Compound & Space group & Case & Method & Remark & Result \\
\hline
HgCd$_4$Te$_5$ & R3m & - & PW91 & - & enthalpy of formation -0.37 eV/atom \\
ScSb$_3$Se$_2$Te$_4$ & - & isolated sheet & HSE06 & doubtful & IP 5.16 eV \\
GaB$_{12}$C$_2$ & R$\bar{3}$m & - & PBEsol & doubtful & mean distance d$_{avg}$ of the 2 nearest atoms from the Ga site 1.862 Å \\
ZrGeSi$_2$O$_8$ & Imm2 & - & PBEsol & - & enthalpy of formation -2.54 eV/atom \\